| formula | system | functional | remark | result |
|---|---|---|---|---|
| amorphous Si₃N₄ with 4.3×10¹⁴ cm⁻² NH₂ and 4.3×10¹⁴ cm⁻² NH | (cyclopentadienyl)tris(dimethylamido)hafnium adsorbed on a full inhibitor layer of butylamine (bound by BuNH2 → C4H11N*; 1.7 per nm²), less one molecule per cell,, 1.16 nm² cell | transition-state theory on optB88-vdW//r2SCAN+rVV10 | not checked against measurements; one patch of a glass that a learned potential made; the slab has a lower form; with estimated vibrations | activation energy of non-dissociative desorption at 250 °C (Arrhenius) 1.34 eV; log10 of the first-order rate constant for molecular desorption in s⁻¹ at 150 °C 3.1; log10 of the first-order rate constant for molecular desorption in s⁻¹ at 250 °C 6.2; log10 of the first-order rate constant for molecular desorption in s⁻¹ at 350 °C 8.2 |
| bare W(110) | tricarbonyl(cycloheptatriene)molybdenum adsorbed on a full inhibitor layer of (dimethylamino)trimethylsilane (bound by SiMe3(NMe2) → SiC5H14N* + ½ H2; 2.0 per nm²), less one molecule per cell,, 1.48 nm² cell | transition-state theory on r2SCAN+rVV10 | not checked against measurements; the adsorbed molecule has taken so much charge that it has all but reacted; with estimated vibrations | activation energy of non-dissociative desorption at 250 °C (Arrhenius) 6.14 eV; log10(A_des / s⁻¹) for molecular desorption at 250 °C 21.6; log10 of the first-order rate constant for molecular desorption in s⁻¹ at 150 °C -51.6; log10 of the first-order rate constant for molecular desorption in s⁻¹ at 250 °C -37.6; log10 of the first-order rate constant for molecular desorption in s⁻¹ at 350 °C -28.1 |
| amorphous TiO2 with 4.1 OH per nm² | tetrakis(dimethylamido)hafnium adsorbed on a full inhibitor layer of ethanol (bound by EtOH + OH* → C2H5O* + H2O; 4.1 per nm²), less one molecule per cell,, 1.46 nm² cell | transition-state theory on r2SCAN+rVV10 | not checked against measurements; one patch of a glass that a learned potential made; with estimated vibrations | activation energy of non-dissociative desorption at 250 °C (Arrhenius) 1.70 eV; log10(A_des / s⁻¹) for molecular desorption at 250 °C 23.0; log10 of the first-order rate constant for molecular desorption in s⁻¹ at 150 °C 2.7; log10 of the first-order rate constant for molecular desorption in s⁻¹ at 250 °C 6.6; log10 of the first-order rate constant for molecular desorption in s⁻¹ at 350 °C 9.2 |
| amorphous Al₂O₃ surface with an OH density of 7.2 nm⁻² | tricarbonyl(cycloheptatriene)molybdenum adsorbed on a full inhibitor layer of butylphosphonic acid (bound by BuPO3H2 + OH* → PC4H10O3* + H2O; 5.4 per nm²), 1.11 nm² cell | transition-state theory on HSE06-D3(BJ)//r2SCAN+rVV10 | not checked against measurements; one patch of a glass that a learned potential made; the reference layer relaxed to a lower form; the slab has a lower form; with estimated vibrations | activation energy of non-dissociative desorption at 250 °C (Arrhenius) 0.60 eV; log10 of the first-order rate constant for molecular desorption in s⁻¹ at 150 °C 10.7; log10 of the first-order rate constant for molecular desorption in s⁻¹ at 250 °C 12.1; log10 of the first-order rate constant for molecular desorption in s⁻¹ at 350 °C 13.0 |
| clean Ru(0001) | tricarbonyl(cycloheptatriene)molybdenum adsorbed, 1.01 nm² cell | transition-state theory on optB88-vdW//r2SCAN+rVV10 | not checked against measurements; the adsorbed molecule has a nearly broken bond | activation energy of non-dissociative desorption at 250 °C (Arrhenius) 4.24 eV; log10 of the first-order rate constant for molecular desorption in s⁻¹ at 150 °C -30.2; log10 of the first-order rate constant for molecular desorption in s⁻¹ at 250 °C -20.5; log10 of the first-order rate constant for molecular desorption in s⁻¹ at 350 °C -14.0; log10 of the first-order rate constant for molecular desorption in s⁻¹ at 450 °C -9.3 |
| amorphous SiO₂ surface with an OH density of 4.1 nm⁻² | tetrakis(dimethylamido)titanium adsorbed on a full inhibitor layer of acetic acid (bound by AcOH + OH* → C2H3O2* + H2O; 3.4 per nm²), less one molecule per cell,, 1.45 nm² cell | transition-state theory on optB88-vdW//r2SCAN+rVV10 | not checked against measurements; one patch of a glass that a learned potential made; the slab has a lower form; with estimated vibrations | activation energy of non-dissociative desorption at 250 °C (Arrhenius) 0.97 eV; log10 of the first-order rate constant for molecular desorption in s⁻¹ at 150 °C 7.2; log10 of the first-order rate constant for molecular desorption in s⁻¹ at 250 °C 9.5; log10 of the first-order rate constant for molecular desorption in s⁻¹ at 350 °C 11.0 |
| amorphous HfO2 with 6.7 OH per nm² | H2O adsorbed on a full inhibitor layer of butylamine (bound by BuNH2 + OH* → C4H10N* + H2O; 4.2 per nm²), 1.19 nm² cell | transition-state theory on ωB97M-V//r2SCAN+rVV10 | r2SCAN+rVV10 missed its lab check on layers' densities and losses; one patch of a glass that a learned potential made | activation energy of non-dissociative desorption at 250 °C (Arrhenius) 0.68 eV; log10 of the first-order rate constant for molecular desorption in s⁻¹ at 150 °C 8.8; log10 of the first-order rate constant for molecular desorption in s⁻¹ at 250 °C 10.4; log10 of the first-order rate constant for molecular desorption in s⁻¹ at 350 °C 11.4; log10 of the first-order rate constant for molecular desorption in s⁻¹ at 450 °C 12.2 |
| bare TiN(100) | (3-aminopropyl)triethoxysilane adsorbed, 1.16 nm² cell | transition-state theory on rev-vdW-DF2//r2SCAN+rVV10 | not checked against measurements; crowded by its periodic images | activation energy of non-dissociative desorption at 250 °C (Arrhenius) 2.45 eV; log10 of the first-order rate constant for molecular desorption in s⁻¹ at 150 °C -6.4; log10 of the first-order rate constant for molecular desorption in s⁻¹ at 250 °C -0.8; log10 of the first-order rate constant for molecular desorption in s⁻¹ at 350 °C 3.0; log10 of the first-order rate constant for molecular desorption in s⁻¹ at 450 °C 5.7 |
| hydroxylated h-La₂O₃(0001) with 10.0 OH nm⁻² | HfCl4 adsorbed, 1.20 nm² cell | transition-state theory on ωB97M-V//r2SCAN+rVV10 | not checked against measurements; includes a rearrangement of the surface; the slab has a lower form; the surface has many forms, and lower ones may exist | activation energy of non-dissociative desorption at 250 °C (Arrhenius) 3.91 eV; log10 of the first-order rate constant for molecular desorption in s⁻¹ at 150 °C -27.6; log10 of the first-order rate constant for molecular desorption in s⁻¹ at 250 °C -18.7; log10 of the first-order rate constant for molecular desorption in s⁻¹ at 350 °C -12.7; log10 of the first-order rate constant for molecular desorption in s⁻¹ at 450 °C -8.3 |
| hydroxylated monoclinic ZrO2(-111), with 4.5 bridging OH per nm² | (dimethylamino)trimethylsilane adsorbed, 1.33 nm² cell | transition-state theory on r2SCAN+rVV10 | not checked against measurements; includes a rearrangement of the surface | activation energy of non-dissociative desorption at 250 °C (Arrhenius) 0.99 eV; log10(A_des / s⁻¹) for molecular desorption at 250 °C 19.0; log10 of the first-order rate constant for molecular desorption in s⁻¹ at 150 °C 7.2; log10 of the first-order rate constant for molecular desorption in s⁻¹ at 250 °C 9.5; log10 of the first-order rate constant for molecular desorption in s⁻¹ at 350 °C 11.0; log10 of the first-order rate constant for molecular desorption in s⁻¹ at 450 °C 12.1 |
| bare Mo(110) | MoCl5 adsorbed on a full inhibitor layer of 1,3-dimethylimidazol-2-ylidene (bound by IMe → C5H7N2* + ½ H2; 2.6 per nm²), less one molecule per cell,, 1.54 nm² cell | transition-state theory on optB88-vdW//r2SCAN+rVV10 | not checked against measurements; with estimated vibrations | activation energy of non-dissociative desorption at 400 °C (Arrhenius) 5.01 eV; log10 of the first-order rate constant for molecular desorption in s⁻¹ at 250 °C -30.3; log10 of the first-order rate constant for molecular desorption in s⁻¹ at 400 °C -19.5; log10 of the first-order rate constant for molecular desorption in s⁻¹ at 550 °C -12.7 |
| clean Cu(111) | (cyclopentadienyl)tris(dimethylamido)hafnium adsorbed on a full inhibitor layer of HCOOH (bound by HCOOH → CHO2* + ½ H2; 6.7 per nm²), 1.48 nm² cell | transition-state theory on rev-vdW-DF2//r2SCAN+rVV10 | not checked against measurements; with estimated vibrations | activation energy of non-dissociative desorption at 250 °C (Arrhenius) 0.73 eV; log10 of the first-order rate constant for molecular desorption in s⁻¹ at 150 °C 10.4; log10 of the first-order rate constant for molecular desorption in s⁻¹ at 250 °C 12.1 |